Calculated properties

monoclinic PdHg2Rb2Cl8 (space group No. 12) / r2SCAN+rVV10 / m_h* (2° from c) 4.9 mₑ / hole effective mass along [010] 8.9 mₑ / hole effective mass at 2° from the normal to the bc plane 34 mₑ
Tm2CBrCl (space group P3m1) / r2SCAN+rVV10 / hole eff. mass (ab plane) 1.5 mₑ / m_h* along c 34 mₑ
monoclinic RuMgNd2O6 (space group No. 14) / r2SCAN / hole effective mass along [010] 2.5 mₑ / m_h* (4° from c) 3.8 mₑ / hole effective mass at 4° from the normal to the bc plane 34 mₑ
monoclinic C15H20O2 (space group No. 9) / r2SCAN+rVV10 / hole effective mass at 6° from [101] 6.7 mₑ / hole effective mass along [010] 11 mₑ
tetragonal NbLaBa2O6 (space group No. 87) / r2SCAN / hole eff. mass (ab plane) 2.0 mₑ / m_h* along c 4.9 mₑ
orthorhombic AlCa3N3 (space group No. 64) / r2SCAN / m_h* along c 0.79 mₑ / hole effective mass along [010] 2.6 mₑ / effective hole mass parallel to a 11 mₑ
orthorhombic BaCu2SnSe4 (copper barium tin selenide) (space group No. 40) / r2SCAN+rVV10 / effective hole mass parallel to a 0.66 mₑ / m_h* along c 3.2 mₑ / hole effective mass along [010] 4.4 mₑ
rhombohedral ordered Mg0.5Hg0.5Se (space group No. 160) / r2SCAN+rVV10 / hole eff. mass (ab plane) 0.48 mₑ / m_h* along c 3.9 mₑ